Computed values

Zr (#194), Si_{i} center / PBEsol on r2SCAN geometries (remark: not checked against measurements) / solution energy of Si relative to bulk Si 0.23 eV